Calculated properties

KCaBi in P4/nmm | the Wannier-Mott model (on r2SCAN's masses and permittivity) | calculated binding energy of the exciton that the optical gap counts 0.06 eV
KSnCl3 in Pnma | the Wannier-Mott model (on r2SCAN's masses and permittivity) (remark: by the Wannier-Mott model) | calculated binding energy of the exciton that the optical gap counts 0.15 eV
LiZn2InSe4 in I-42m | the Wannier-Mott model (on r2SCAN's masses and permittivity) | calculated binding energy of the exciton that the optical gap counts 0.05 eV
La2AlO3N in I4mm | the Wannier-Mott model (on r2SCAN's masses and permittivity) | calculated binding energy of the exciton that the optical gap counts 0.14 eV
Na4HgAs2 in R-3m | the Wannier-Mott model (on r2SCAN's masses and permittivity) (remark: by the Wannier-Mott model) | calculated binding energy of the exciton that the optical gap counts 0.08 eV
La2NbSiN5 in Ima2 | the Wannier-Mott model (on r2SCAN's masses and permittivity) (remark: by the Wannier-Mott model) | calculated binding energy of the exciton that the optical gap counts 0.05 eV
Ba2ZrSnO6 in P4/mmm | the Wannier-Mott model (on r2SCAN's masses and permittivity) (remark: by the Wannier-Mott model) | calculated binding energy of the exciton that the optical gap counts 0.16 eV
anti-Ruddlesden-Popper Sr4P2O in I4/mmm | the Wannier-Mott model (on r2SCAN's masses and permittivity) | calculated binding energy of the exciton that the optical gap counts 0.06 eV
NaBaP in P-62m | the Wannier-Mott model (on r2SCAN's masses and permittivity) (remark: by the Wannier-Mott model) | calculated binding energy of the exciton that the optical gap counts 0.05 eV
cubic CsSnCl3 in Pm-3m | the Wannier-Mott model (on r2SCAN's masses and permittivity) (remark: by the Wannier-Mott model) | calculated binding energy of the exciton that the optical gap counts 0.03 eV
NaIn4Br5 in Amm2 | the Wannier-Mott model (on r2SCAN's masses and permittivity) (remark: by the Wannier-Mott model) | calculated binding energy of the exciton that the optical gap counts 0.08 eV
Ag2PdCl5 in P-1 | the Wannier-Mott model (on r2SCAN's masses and permittivity) | calculated binding energy of the exciton that the optical gap counts 0.04 eV
BeGa2S4 in I-4 | the Wannier-Mott model (on r2SCAN's masses and permittivity) (remark: by the Wannier-Mott model) | calculated binding energy of the exciton that the optical gap counts 0.09 eV
TlI in Cmcm | the Wannier-Mott model (on r2SCAN's masses and permittivity) (remark: by the Wannier-Mott model) | calculated binding energy of the exciton that the optical gap counts 0.06 eV
BaHfS3 in Pnma | the Wannier-Mott model (on r2SCAN's masses and permittivity) (remark: by the Wannier-Mott model) | calculated binding energy of the exciton that the optical gap counts 0.04 eV
NaMg2PS in P3m1 | the Wannier-Mott model (on r2SCAN's masses and permittivity) | calculated binding energy of the exciton that the optical gap counts 0.11 eV